Simulation summary

orthorhombic CsAgCl<sub>2</sub> / DD-r2SCANH with spin-orbit coupling / minimum direct energy gap less the fundamental gap with the dielectric-dependent hybrid DD-r²SCANH 0.38 eV
orthorhombic V<sub>2</sub>SiS<sub>4</sub> in Pmna, no. 53 / DFT (r2SCAN) / calculated E<sub>g</sub>^dir 0.19 eV
hexagonal Na<sub>3</sub>Bi<sub>2</sub>(PO<sub>4</sub>)<sub>3</sub> in P6<sub>3</sub>/m, no. 176 / DFT (r2SCAN) / r2SCAN electronic dielectric constant 3.11
monoclinic SrHfSiO<sub>5</sub> in C2/c, no. 15 / DFT (r2SCAN) / volumetric mass density 5.81 g/cm³ / energy above the convex hull of competing phases 8 meV atom⁻¹ / E<sub>coh</sub> 6.84 eV atom⁻¹